Simulation summary

DFT-r2SCAN run on CdHfN2 [P3m1] finished: CBM effective mass = 0.23 m₀
DFT (LDA) run on Hf2VMo2 [R-3m], +1.2% uniaxial strain along [11-20] finished: density of electronic states g(E) within roughly 0.2 eV on either side of the Fermi level = 1.121 states/eV per atom